r2SCAN + SOC predicts that n-type carriers in Sr$_{4}$Mg$_{3}$F$_{14}$ in P$\bar{6}$2m has a S (900 K, doping 1e+18 cm⁻³) of -557 μV K⁻¹, a S (900 K, doping 1e+19 cm⁻³) of -360 μV K⁻¹ and a S (900 K, doping 1e+20 cm⁻³) of -174 μV K⁻¹.
r2SCAN + SOC predicts that hole-type charge carriers in RbZnBe$_{3}$F$_{9}$ in P$\bar{6}$c2 (remark: The holes are so heavy that they may hop rather than move in bands, which the calculation assumes) has a S (900 K, doping 1e+18 cm⁻³) of 853 μV K⁻¹, a S (900 K, doping 1e+19 cm⁻³) of 654 μV K⁻¹, a S (900 K, doping 1e+20 cm⁻³) of 456 μV K⁻¹ and a S (900 K, doping 1e+21 cm⁻³) of 254 μV K⁻¹.
HSE06 + SOC predicts that n-type carriers in LiIrSn$_{4}$ in I4/mcm has a S (900 K, doping 1e+18 cm⁻³) of -14 μV K⁻¹, a S (900 K, doping 1e+19 cm⁻³) of -15 μV K⁻¹, a S (900 K, doping 1e+20 cm⁻³) of -18 μV K⁻¹ and a S (900 K, doping 1e+21 cm⁻³) of -34 μV K⁻¹.
HSE06 + SOC predicts that n-type carriers in LiB$_{2}$N$_{2}$H$_{11}$ in P2$_{1}$/c has a S (900 K, doping 1e+18 cm⁻³) of -749 μV K⁻¹, a S (900 K, doping 1e+19 cm⁻³) of -550 μV K⁻¹, a S (900 K, doping 1e+20 cm⁻³) of -353 μV K⁻¹ and a S (900 K, doping 1e+21 cm⁻³) of -160 μV K⁻¹.
HSE06 + SOC predicts that holes in MgZn2O3 in P-3m1 has a S (900 K, doping 1e+18 cm⁻³) of 901 μV K⁻¹, a S (900 K, doping 1e+19 cm⁻³) of 703 μV K⁻¹, a S (900 K, doping 1e+20 cm⁻³) of 505 μV K⁻¹ and a S (900 K, doping 1e+21 cm⁻³) of 309 μV K⁻¹.
r2SCAN + SOC predicts that electrons in Li4Ca2MgSi2N6 in C2/m has a S (900 K, doping 1e+18 cm⁻³) of -707 μV K⁻¹, a S (900 K, doping 1e+19 cm⁻³) of -509 μV K⁻¹, a S (900 K, doping 1e+20 cm⁻³) of -317 μV K⁻¹ and a S (900 K, doping 1e+21 cm⁻³) of -158 μV K⁻¹.
HSE06 + SOC gives hole-type charge carriers in beta-barium tetraborate a S (900 K, doping 1e+18 cm⁻³) of 807 μV K⁻¹, a S (900 K, doping 1e+19 cm⁻³) of 609 μV K⁻¹, a S (900 K, doping 1e+20 cm⁻³) of 410 μV K⁻¹ and a S (900 K, doping 1e+21 cm⁻³) of 211 μV K⁻¹.
r2SCAN + SOC predicts that n-type carriers in K$_{2}$Au$_{2}$P$_{2}$Se$_{6}$ in C2/m has a S (900 K, doping 1e+18 cm⁻³) of -601 μV K⁻¹, a S (900 K, doping 1e+19 cm⁻³) of -407 μV K⁻¹, a S (900 K, doping 1e+20 cm⁻³) of -220 μV K⁻¹ and a S (900 K, doping 1e+21 cm⁻³) of -76 μV K⁻¹.